Computed values

SnGe₇ (P4̄m2), neutral Ge vacancy (site 4 of 4), 32-atom cell, Sn-rich growth conditions; WC (remark: doubtful: it includes the strain energy of another functional's geometry); formation energy 2.32 eV
YbOs2 (P63/mmc), neutral Os vacancy (12-fold site), 36-atom cell, Yb-rich; MACE-MPA-0 (machine-learned potential); formation energy 1.14 eV
Ti₂Pd₂InSb (Fdd2), neutral Pd antisite on the In site, relative to the pure elements, supercell of 24 atoms; PET-OMat-S (machine-learned potential); formation energy 1.19 eV
AuAg₂Sn (P4/mmm), neutral Ag vacancy, relative to the pure elements, supercell of 32 atoms; r²SCAN; formation energy 0.26 eV
Zr₂Cu₂GeSiP₂ (P4̄m2), neutral Zr self-interstitial, relative to the pure elements, supercell of 32 atoms; r2SCAN+SOC (remark: doubtful: it includes the strain energy of another functional's geometry); formation energy 4.98 eV
BaGaSbF (P4/nmm), neutral F vacancy, 32-atom cell, from the pure elements; r²SCAN; formation energy 6.23 eV
Sn3Se4 (R-3m), neutral O interstitial, 28-atom cell, Se-rich; vdW-DF-C09 (remark: doubtful: it includes the strain energy of another functional's geometry); formation energy -0.02 eV
CdGa₂SiO₆ (P3̄m1), neutral Ga antisite on the Si site, relative to the pure elements, supercell of 40 atoms; SevenNet-0 (machine-learned potential); formation energy 1.48 eV
V2TiMoS8 (Pmm2), neutral S vacancy (next to 2 Ti and 1 V), 24-atom cell, from the pure elements; SevenNet-l3i5 (machine-learned potential) (remark: doubtful: it includes the strain energy of another functional's geometry); formation energy 1.42 eV
SrBeAsH (P4/nmm), neutral Sr vacancy, relative to the pure elements, supercell of 32 atoms; GGA-PBEsol; formation energy 5.19 eV
MgZn₇S₇Te (P1), neutral S vacancy (site 6 of 7), relative to the pure elements, supercell of 32 atoms; LDA (remark: doubtful: it includes the strain energy of another functional's geometry); formation energy 4.20 eV
Pb₃SSe₂ (P1̄), neutral Pb vacancy (site 1 of 4), relative to the pure elements, supercell of 24 atoms; LDA; formation energy 2.09 eV
ZnGaSnSb₃ (Imm2), neutral Sb vacancy (next to 2 Sn and 2 Zn), relative to the pure elements, supercell of 30 atoms; AM05 (remark: doubtful: it includes the strain energy of another functional's geometry); formation energy 1.07 eV
BaGa (R3̄m), neutral Ba self-interstitial, 28-atom cell, Ba-rich growth conditions; MACE-MPA-0+D3(BJ) (machine-learned potential); formation energy 1.31 eV
Hf₃B₂Bi (P6₃/mmc), neutral B vacancy, relative to the pure elements, supercell of 36 atoms; r2SCAN+SOC (remark: doubtful: it includes the strain energy of another functional's geometry); formation energy 1.71 eV
La2Pd2Cu (Immm), neutral Cu vacancy, 40-atom cell, from the pure elements; r2SCAN+SOC (remark: doubtful: it includes the strain energy of another functional's geometry); formation energy 0.94 eV
SrZn₃Sb₃ (R3̄), neutral Sr vacancy, relative to the pure elements, supercell of 28 atoms; HSE (remark: doubtful: it includes the strain energy of another functional's geometry); formation energy 3.90 eV
Ti₆CoSb₂ (P6̄2m), neutral Sb vacancy, relative to the pure elements, supercell of 27 atoms; HSE (remark: doubtful: it includes the strain energy of another functional's geometry); formation energy 4.32 eV
Ag4Sn3Se8 (R-3m), neutral Sn vacancy, 30-atom cell, from the pure elements; BEEF-vdW (remark: doubtful: it includes the strain energy of another functional's geometry); formation energy 1.76 eV
Cu8Sn (I4/mmm), neutral Sn-on-Cu antisite (next to 10 Cu and 2 Sn), 27-atom cell, Cu-rich; BEEF-vdW (remark: doubtful: it includes the strain energy of another functional's geometry); formation energy 1.32 eV
IrRh₈ (I4/mmm), neutral O interstitial defect, 27-atom cell, Ir-rich growth conditions; r²SCAN; formation energy 1.62 eV
Ca3Pd2In3Ge (P31m), neutral In vacancy, 27-atom cell, from the pure elements; LDA (remark: doubtful: it includes the strain energy of another functional's geometry); formation energy 1.69 eV
La8GeSe4S3 (R-3m), neutral La vacancy (next to 3 S and 3 Se), 32-atom cell, from the pure elements; r²SCAN; formation energy 2.32 eV
LaZrTe₃ (C2/m), neutral Te vacancy (3-fold site), relative to the pure elements, supercell of 30 atoms; HSE (remark: doubtful: it includes the strain energy of another functional's geometry); formation energy 3.67 eV
MoGaO₄ (I4₁md), neutral Ga antisite on the Mo site, relative to the pure elements, supercell of 36 atoms; GGA-PBEsol (remark: doubtful); formation energy 0.33 eV
SnGeSi₄ (P3̄m1), neutral Si vacancy (site 3 of 4), relative to the pure elements, supercell of 36 atoms; PET-OMat-S (machine-learned potential); formation energy 2.85 eV
SnGeO₄ (C2/m), neutral O vacancy (next to 1 Ge and 2 Sn), relative to the pure elements, supercell of 36 atoms; GGA-PBEsol; formation energy 4.08 eV
YGaI₄ (C2/m), neutral Y antisite on the Ga site, relative to the pure elements, supercell of 36 atoms; N12 (remark: doubtful: it includes the strain energy of another functional's geometry); formation energy -0.75 eV
YPd₅Si (P4/mmm), neutral Pd vacancy (11-fold site), relative to the pure elements, supercell of 28 atoms; PET-MAD-S 1.6 (machine-learned potential); formation energy 1.82 eV
CoNiCu₂ (P3m1), neutral Cu vacancy (next to 3 Co and 9 Cu), relative to the pure elements, supercell of 36 atoms; GGA-PBEsol; formation energy 1.35 eV
Y6In2O (Fm-3m), neutral In vacancy, 36-atom cell, from the pure elements; MACE-MPA-0 (machine-learned potential); formation energy 3.31 eV
Ba₂Au (I4/mmm), neutral Ba self-interstitial, 27-atom cell, Ba-rich growth conditions; r2SCAN+D3(BJ)-ATM+SOC (remark: doubtful: it includes the strain energy of another functional's geometry); formation energy 1.99 eV